First-principles data

| Compound | Symmetry | Functional | Result |
|---|---|---|---|
| monoclinic CdMg₂Zn₂STe₄ | Cm | HSE12 | harmonic mean of the directional hole effective masses 0.478 m₀; E_mix (ref. CdZn₄STe₄ and CdMg₄STe₄, both Imm2) 7.868 meV per atom |
| tetragonal YNi₂Cu₄ | I4/mmm | r2SCAN+rVV10 | formation energy from the elements -0.14 eV atom⁻¹ |